Q: What does r2SCAN give for the CsCl-type NiAl(110) / 6.9 H atoms per nm² / CsCl-type NiAl(110) junction (listed from the bottom up, close-packed rows parallel) (remark: an idealized interface; a lower structure may exist)?
A: The net Bader charge per area of the H is -3.6 e/nm².

Q: What does r2SCAN give for the hcp Ru(0001) / hcp Ru(0001) interface with 7 H atoms per nm² inserted (stacking from bottom to top, close-packed rows parallel) (remark: an idealized interface)?
A: The net Bader charge per area of the H is -1.6 e/nm².

Task: estimate the r2SCAN result for the C11b-MoSi₂(110)/H (7.1 nm⁻²)/C11b-MoSi₂(110) stack (stacking from bottom to top, close-packed rows parallel) (remark: an idealized interface; a lower structure may exist).
Answer: net Bader charge per area of the H -2.7 e/nm²